TiIn3 (space group Imm2) was studied in SevenNet-0 (machine-learned potential), where its average volume per atom equals 22 A^3/atom.
Within DFT-PBE, germanium incorporated on the aluminum sublattice (Ge_{Al}) in CuAu-ordered In0.5Al0.5As (space group P-4m2, tetragonal) (under +3% of biaxial strain in the (001) plane, 1 in 8) is found to have a unit cell dimension a of 4.328 Å, a lattice parameter c of 5.803 Å, a mean distance between the dopant and its 4 nearest neighbours of 2.609 Å and an atomic volume change ΔΩ/Ω_0 of 0.655 %.
Within rev-vdW-DF2, niobium incorporated on the vanadium sublattice (Nb_{V}) in cubic MoV4Ta (space group F-43m, cubic) (1 in 16) (remark: doubtful: it includes the strain energy of another functional's geometry) is found to have a ΔE_sub of 0.7 eV.
Within DFT-PBEsol, a (010) slab of orthorhombic lanthanum borate (space group Pnma, orthorhombic) (5.1 Å film) is found to have an electron affinity of 2.7 eV.
Within DFT (r2SCAN), a neutral germanium-site vacancy (V_{Ge}) (site 2 of 5) in hexagonal Ge5Si (space group P6_3mc, hexagonal) (36-atom cell, Ge-rich) (remark: doubtful: it includes the strain energy of another functional's geometry) is found to have a defect formation enthalpy ΔH_f of 3.1 eV.
Within r²SCAN+rVV10, niobium incorporated on the antimony sublattice (Nb_{Sb}) in costibite (cobalt antimony sulfide) (1 in 8) (remark: doubtful: it includes the strain energy of another functional's geometry) is found to have a ΔE_sub of 0.6 eV.
Within optB86b-vdW, a neutral gallium antisite on the arsenic site (Ga_{As}) (next to 1 Al and 3 Ga) in trigonal AlGa2As3 (space group P3m1, trigonal) (54-atom cell) is found to have a largest local spin magnetic moment μ_spin of 0.000 Bohr magnetons.
Within DFT (LDA), monoclinic CdNiPt2 (space group C2/m, monoclinic) is found to have an electronic density of states near the Fermi level (within about 0.2 eV) of 0.968 states/eV per atom and an average Fermi velocity of 3.364 10⁵ m/s.
Within DFT (r2SCAN), tetragonal VLi6Br7Cl (space group I4mm, tetragonal) is found to have an average volume per atom of 21 A^3/atom.
NaFeAs (space group P4/nmm) was studied in rSCAN, where its electronic density of states near the Fermi level (within about 0.4 eV) equals 0.522 states/eV per atom.
Experimentally, KI (Fm-3m) has an ionisation energy of 7 eV (approximate intrinsic photoelectric threshold, photoemission threshold). A (001) slab of rocksalt potassium iodide (7.2 Å film) was studied in DFT-PBE, where its ionisation energy equals 5.8 eV.
Within DFT-PBE, the (110) surface of Rb2SiF6 (space group Fm-3m) (9.1 Å film) is found to have a surface energy γ of 0.2 J/m2.